DFT results

Formula; Space group; System; Theory; net spin magnetisation per cell [μB]; Maximum local spin moment [μB]
SnAg2CaS4; I-42m; substitutional N impurity at the S site, site fraction 1/16; r²SCAN; 1; 0.480
Zr2La2O7 pyrochlore; -; substitutional Ti impurity at the La site, site fraction 1/8; GGA-PBEsol; 1; 0.534